- amorphous Ga-Zn oxide (Ga:Zn = 5:1), O atom (of a hydroxyl; neighbours Ga at 1.89 Å (which has 4 O), Ga at 1.89 Å (4 O); H at 0.973 Å; 0.97 Å from the defect) at interstitial H (charge +1; as a hydroxyl; nearest metals Ga at 2.4 Å, Ga at 2.4 Å, Ga at 2.8 Å, Ga at 3.0 Å and Ga at 3.1 Å): LAK on r²SCAN geometries (remark: such values missed their lab check; a learned potential made the glass) C_Q(¹⁷O) 7.72 MHz, EFG tensor asymmetry 0.69
- amorphous indium gallium zinc oxide with an atomic ratio of In:Ga:Zn = 1:3:6, O atom (bonded to 1 In and 2 Ga at 1.86 to 2.09 Å), quenched structure 7, no defects: r²SCAN with semicore states (remark: such values missed their lab check; a learned potential made the glass) C_Q(¹⁷O) 5.71 MHz
- amorphous In-Ga-Zn oxide (In:Ga:Zn = 2:1:3), O atom (bonded to 1 In and 2 Ga at 1.82 to 2.10 Å), defect-free, quenched sample 5: LAK on r²SCAN geometries (remark: such values missed their lab check; a learned potential made the glass) C_Q(¹⁷O) 3.55 MHz
- amorphous Ga-Zn oxide (Ga:Zn = 1:5), O atom (bonded to 1 Ga and 3 Zn at 1.89 to 2.11 Å), defect-free, quenched sample 3: r²SCAN with semicore states (remark: such values missed their lab check; a learned potential made the glass) C_Q(¹⁷O) -2.80 MHz
- amorphous In-Ga-Zn oxide (In:Ga:Zn = 3:1:1), O atom (of a hydroxyl; neighbours In at 2.17 Å (which has 5 O), In at 2.37 Å (6 O), In at 2.55 Å (6 O); H at 0.993 Å; 0.99 Å from the defect) at interstitial H (charge +1; as a hydroxyl; nearest metals In at 2.4 Å, Zn at 2.6 Å, In at 2.6 Å, In at 2.9 Å and Ga at 3.0 Å): HSE06 on r²SCAN geometries (remark: such values missed their lab check; a learned potential made the glass) C_Q(¹⁷O) 5.55 MHz, EFG tensor asymmetry 0.65
- amorphous In-Ga-Zn oxide (In:Ga:Zn = 1:2:1), O atom (bonded to 1 In, 2 Ga and 1 Zn; 3.07 Å from the defect) at interstitial H (charge +1; as a hydroxyl; nearest metals Ga at 2.4 Å, Ga at 2.4 Å, Zn at 2.6 Å, Zn at 2.7 Å and In at 2.8 Å): r²SCAN (remark: such values missed their lab check; a learned potential made the glass) C_Q(¹⁷O) 1.15 MHz, EFG tensor asymmetry 0.56
- amorphous indium gallium zinc oxide with an atomic ratio of In:Ga:Zn = 4:1:1, O atom (bonded to 2 In and 1 Zn; 3.93 Å from the defect) at an O vacancy with one H 4.2 Å away (charge -1; as H on metal; the missing O was bonded to 1 In and 2 Ga; the metals nearest to the vacant site are Zn at 1.7 Å, In at 1.8 Å, In at 2.3 Å, In at 2.4 Å and Ga at 3.5 Å): LAK on r²SCAN geometries (remark: such values missed their lab check; a learned potential made the glass; metals trap two of the electrons, and in HSE06 such forms are almost never as stable as charge +1) C_Q(¹⁷O) 4.63 MHz
- amorphous indium gallium zinc oxide with an atomic ratio of In:Ga:Zn = 1:4:1, O atom (bonded to 1 In, 2 Ga and 1 Zn; 3.20 Å from the defect) at interstitial H (charge -1; as a hydroxyl; nearest metals Ga at 2.5 Å, Ga at 2.6 Å, In at 2.8 Å, Ga at 2.8 Å and Ga at 3.6 Å): HSE06 on r²SCAN geometries (remark: such values missed their lab check; a learned potential made the glass; metals trap two of the electrons, and in HSE06 such forms are almost never as stable as charge +1) C_Q(¹⁷O) -2.04 MHz
- amorphous oxide of In and Zn in the atomic ratio 2:1, O atom (bonded to 3 In and 1 Zn; 3.59 Å from the defect) at an O vacancy (charge +2; the missing O was bonded to 3 In; nearest metals In at 2.0 Å, In at 2.5 Å, In at 3.4 Å, In at 3.5 Å and In at 3.7 Å): HSE06 on r²SCAN geometries (remark: such values missed their lab check; a learned potential made the glass) C_Q(¹⁷O) 2.40 MHz
- amorphous oxide of Ga and Zn in the atomic ratio 1:1, O atom (bonded to 3 Ga; 3.33 Å from the defect) at interstitial H (charge -1; as a hydroxyl; nearest metals Zn at 2.2 Å, Zn at 2.4 Å, Ga at 2.5 Å, Ga at 3.0 Å and Ga at 3.0 Å): LAK on r²SCAN geometries (remark: such values missed their lab check; a learned potential made the glass; metals trap two of the electrons; includes a lasting rearrangement of the glass) C_Q(¹⁷O) 5.10 MHz
- amorphous In-Ga-Zn oxide (In:Ga:Zn = 1:1:2), O atom (bonded to 1 In, 1 Ga and 1 Zn; 3.49 Å from the defect) at interstitial H (charge -1; as a hydroxyl; nearest metals Zn at 2.5 Å, Zn at 2.6 Å, Ga at 2.7 Å, In at 2.9 Å and Zn at 3.0 Å): HSE06 on r²SCAN geometries (remark: such values missed their lab check; a learned potential made the glass; metals trap two of the electrons, and in HSE06 such forms are almost never as stable as charge +1; includes a lasting rearrangement of the glass) C_Q(¹⁷O) 5.00 MHz
- In2O3 with an amorphous structure, O atom (bonded to 3 In; 3.75 Å from the defect) at an O vacancy (charge +2; the missing O was bonded to 3 In; nearest metals In at 2.2 Å, In at 2.4 Å, In at 2.6 Å, In at 3.0 Å and In at 3.4 Å): HSE06 on r²SCAN geometries (remark: such values missed their lab check; a learned potential made the glass) C_Q(¹⁷O) 3.63 MHz
- amorphous indium gallium zinc oxide with an atomic ratio of In:Ga:Zn = 2:1:2, O atom (bonded to 1 In, 1 Ga and 1 Zn; 3.73 Å from the defect) at interstitial H (charge -1; as H on metal; nearest metals Zn at 1.7 Å, Zn at 1.8 Å, In at 3.0 Å, Ga at 3.0 Å and In at 3.2 Å): LAK on r²SCAN geometries (remark: such values missed their lab check; a learned potential made the glass; usually not the lowest form at this charge) C_Q(¹⁷O) 3.49 MHz
- amorphous oxide of Ga and Zn in the atomic ratio 2:1, O atom (bonded to 4 Ga at 1.82 to 2.24 Å), quenched structure 5, no defects: r²SCAN with semicore states (remark: such values missed their lab check; a learned potential made the glass) C_Q(¹⁷O) 3.17 MHz
- amorphous oxide of In and Ga in the atomic ratio 1:5, O atom (bonded to 3 Ga; 3.09 Å from the defect) at an O vacancy with two H 4.0 and 5.8 Å away (charge +2; as one H on metal and a hydroxyl; the missing O was bonded to 3 Ga; the metals nearest to the vacant site are Ga at 2.1 Å, Ga at 2.2 Å, Ga at 2.6 Å, Ga at 2.8 Å and Ga at 3.0 Å): LAK on r²SCAN geometries (remark: such values missed their lab check; a learned potential made the glass; includes a lasting rearrangement of the glass) C_Q(¹⁷O) 4.73 MHz
- amorphous oxide of In and Zn in the atomic ratio 1:1, O atom (bonded to 3 In and 1 Zn; 2.76 Å from the defect) at an O vacancy (charge +2; the missing O was bonded to 2 In and 2 Zn; nearest metals In at 2.2 Å, Zn at 2.3 Å, Zn at 2.5 Å, In at 2.7 Å and Zn at 2.9 Å): LAK on r²SCAN geometries (remark: such values missed their lab check; a learned potential made the glass; includes a lasting rearrangement of the glass) C_Q(¹⁷O) -3.78 MHz